With PBE, we obtain for AuSn$_{2}$ [#225] a density of 9.171 g/cm³, a mean distance to the nearest neighbour of 2.945 Å, a lattice constant a of 6.801 Å and a mean distance from the Au site to its 8 nearest neighbours of 2.945 Å. As measured, AuSn2 (ε, orthorhombic, Pbca) has a density of 10.07 g/cm³.
With LDA, we obtain for Pb$_{2}$TiMnO$_{6}$ [#123] (-0.8% axial strain in the [110] direction) a mean transverse strain of 0.225 %.
Calculations on ZrSe$_{2}$ [#164] with LDA yield a volume of 24 Å³/atom.
Calculations on NaLiTe2 [P63/mmc] with MACE-MPA-0 (machine-learned potential) yield a formation energy of -0.7 eV/atom.
Calculations on SnCSi2O8 [Immm] with MACE-MPA-0 (machine-learned potential) yield a volume of 9 Å³/atom.
With PBE, we obtain for InGaO$_{3}$ [#8] (biaxially strained by +3% in the (100) plane) a lattice constant a of 12.05 Å, a lattice constant b of 3.323 Å, a lattice constant c of 6.639 Å, a density of 6.073 g/cm³, a mean distance to the nearest neighbour of 1.987 Å and a shortest distance from Ga to its first shell of neighbours of 1.909 Å.
Calculations on GaB$_{3}$N$_{3}$P [#156] with PET-OMAD-S+D3(BJ) (machine-learned potential) yield a formation energy of 0.0 eV/atom.
With r²SCAN, we obtain for YSiGeNbO8 [I-4m2] a density of 4.947 g/cm³, a mean distance to the nearest neighbour of 1.764 Å, a lattice constant a of 6.728 Å, a lattice constant c of 6.089 Å and a mean distance from the Y site to its 8 nearest neighbours of 2.301 Å.
With PBE, we obtain for TiMoTe$_{4}$ [#187] a density of states within about 0.2 eV of the Fermi level of 0.338 states/eV per atom.
With r²SCAN, we obtain for Sr$_{2}$ZrMnO$_{6}$ [#123] (remark: not the ground state) a largest spin moment on one atom of 2.511 μB.
With PBEsol, we obtain for a 2D slab of MnFeP$_{2}$Se$_{6}$ a height between the outermost atoms of 3.261 Å and a mean distance from the Se site to its first shell of neighbours of 2.221 Å.
Calculations on CoTe [#194] with PBE yield a volume of 18 Å³/atom.